* cubic Cu (Fm3̄m), Si_Cu-B_i pair, 108-site supercell, pair separation 3.31 Å, 3 common host neighbors, B coordinated by 6 Cu: r2SCAN change in the relaxation volume on pairing 0.0 Å³, largest displacement of a host atom 0.21 Å, Bader charge of Si 0.11 e, shortest Si-Cu distance 2.48 Å, displacement of Si off the lattice site 0.07 Å, Bader charge of B -0.25 e
* cubic Al (Fm3̄m), complex of off-centre F_Al with one H interstitial, supercell: 108 sites, separation: 3.05 Å, shared host neighbors: none, Al neighbors: 3 for F, 3 for H: r2SCAN change in the relaxation volume on pairing -1.9 Å³, largest displacement of a host atom 0.17 Å, Bader charge of F -1.05 e, shortest F-Al distance 1.95 Å, displacement of F off the lattice site 1.54 Å, Bader charge of H -0.98 e
* hexagonal Ru (P6₃/mmc), pair of N atoms occupying interstitial sites, 96-site cell, pair separation 4.31 Å, no common host neighbours, 6 Ru neighbours per N: r2SCAN change in the relaxation volume on pairing 0.2 Å³, largest displacement of a host atom 0.13 Å, Bader charge of N -1.09 e, shortest N-Ru distance 2.00 Å